We ran r2SCAN+U+rVV10 on a (311)-oriented surface of spinel MnRh2O4 (remark: may be polar) and found that its γ_surf is 2.0 J/m^2. We ran r²SCAN on a (311)-oriented surface of MoRu2 (space group Cmcm) and found that its γ_surf is 2.8 J/m^2. When the (110) surface of chalcopyrite MgSnAs2 (space group I-42d) is calculated with r²SCAN, the γ_surf is 0.7 J/m^2. We ran r2SCAN+U+rVV10 on a (11-1)-oriented surface of Na2Mn(SO4)2 (space group C2/c) and found that its γ_surf is 0.5 J/m^2. When a (100)-oriented surface of Li7Mo12S16 (space group P1) is calculated with r²SCAN, the γ_surf is 0.5 J/m^2. When a (001)-oriented surface of Hf6Zr3N (space group Cmc21) is calculated with r2SCAN+rVV10, the γ_surf is 2.2 J/m^2. We ran r²SCAN on the (100) surface of Yb5Si3 (space group I4/mcm) and found that its γ_surf is 1.2 J/m^2. We ran r2SCAN+rVV10 on a (51-2)-oriented surface of CuHgInTe3 (space group Cm) and found that its γ_surf is 0.4 J/m^2. We ran r²SCAN on a (10-1)-oriented surface of TlBa16Cu31O32 (space group C2/m) (remark: perhaps lowered by a distortion) and found that its γ_surf is 0.8 J/m^2. When the (010) surface of BaSrGdBiO6 (space group P21) is calculated with r2SCAN+rVV10, the γ_surf is 1.3 J/m^2. When the (110) surface of GdHgCd2 (space group Cmcm) is calculated with r²SCAN (remark: perhaps lowered by a distortion), the γ_surf is 0.8 J/m^2. When the (112) surface of Mg3RhIn (space group Cmcm) is calculated with r²SCAN, the γ_surf is 1.1 J/m^2. When a (111)-oriented surface of PrNiSi2 (space group Cmcm) (ISPIN = 1) is calculated with r²SCAN, the γ_surf is 1.4 J/m^2. When the (01-1) surface of AgIn8(PF6)7F6 (space group P1) is calculated with r²SCAN, the γ_surf is 0.1 J/m^2. When a (100)-oriented surface of PbBi16Mg7O48 (space group Fmmm) is calculated with r²SCAN, the γ_surf is 1.0 J/m^2. We ran r²SCAN on the (12-1) surface of Lu16O16TeSe7 (space group C2/m) and found that its γ_surf is 0.7 J/m^2. When a (11-1)-oriented surface of AlGe (space group P-1) is calculated with r²SCAN (remark: perhaps lowered by a distortion), the γ_surf is 0.6 J/m^2. When a (310)-oriented surface of HfTa4C5 (space group I4/m) is calculated with r²SCAN, the γ_surf is 1.8 J/m^2. When the (111) surface of SrScF5 (space group C2/c) is calculated with r²SCAN, the γ_surf is 0.5 J/m^2. When a (20-1)-oriented surface of Sb3AsTe6 (space group Cm) is calculated with r2SCAN+D4, the γ_surf is 0.3 J/m^2. We ran r²SCAN on a (001)-oriented surface of Mn10Pb3Si3 (space group Cm) (remark: perhaps lowered by a distortion) and found that its γ_surf is 0.8 J/m^2. When a (001)-oriented surface of Ca2CrNbO6 (space group P21/c) is calculated with GGA-PBEsol, the γ_surf is 1.3 J/m^2. We ran r2SCAN+rVV10 on the (111) surface of NaLi2Sb (space group Fm-3m) and found that its γ_surf is 0.6 J/m^2. When the (10-10) surface of CaPd2Al3 (space group P6/mmm) is calculated with r²SCAN, the γ_surf is 1.2 J/m^2. When a (301)-oriented surface of chalcopyrite CaGeN2 is calculated with r²SCAN, the γ_surf is 1.7 J/m^2. We ran r²SCAN on a (301)-oriented surface of Ba3Sn2 (space group P4/mbm) and found that its γ_surf is 0.5 J/m^2. We ran r2SCAN+rVV10 on a (0001)-oriented surface of LiGdTe2 (space group R-3m) (remark: may be polar) and found that its γ_surf is 0.8 J/m^2. We ran GGA-PBEsol on a (130)-oriented surface of Nb4GaC2 (space group Cmcm) and found that its γ_surf is 2.3 J/m^2. When the (01-18) surface of PbGe(BO3)2 (space group R-3) is calculated with r²SCAN, the γ_surf is 0.8 J/m^2. We ran r²SCAN on a (102)-oriented surface of MgHgSi2As4 (space group I-4) and found that its γ_surf is 0.7 J/m^2. We ran r²SCAN on a (101)-oriented surface of Sr2PdSn6 (space group Cmce) and found that its γ_surf is 0.7 J/m^2. We ran r²SCAN on a (100)-oriented surface of Nb6FeRh (space group Pm-3) and found that its γ_surf is 2.6 J/m^2.